DFT results

formula, space group, functional, remark, hole mass (harmonic mean over directions) [m_e]
Ga2ZnPoTe3, Cm, GGA-PBEsol, doubtful: the gap is so narrow that the bands may be inverted, 0.229
SnNa2GeF4Br2, Pm, HSE06 hybrid DFT, doubtful, 1.577
HgBaKSb, F-43m, TM, -, 0.446
Y2S2Se, Immm, HSE06 hybrid DFT, doubtful, 0.672